DFT results

[PBEsol ΔSCF on r2SCAN+rVV10 geometries] α-cristobalite SiO2(101) with 4.9 single silanols per nm², C atom (in C4H12NO3Si; bonded to 2 H, N and C) of the adsorbed product of the step O-SiH2(NEt2)* + O3 → O-SiH2(NEtCHMe-OOOH)* (earlier: SiH2(NEt2)2 binds at O-H and loses NEt2 as HNEt2), coverage 0.61 per nm² (remark: its lab check passed, but had no case like this; the product may have lower forms): C 1s BE (vs. E_vac of the adsorbate-free surface, one-point calibration to experiment) = 291.39 eV